Calculated properties

DFT-r2SCAN predicts that PrCoGe3 (I4mm) has a shear modulus G of 58 GPa and a Young's modulus E of 146 GPa. a fit to the RPA's screening (on r²SCAN's bands) gives CuGaMg<sub>2</sub>S<sub>4</sub> (I-42m, #121) an inverse screening length of 1.24 Å⁻¹.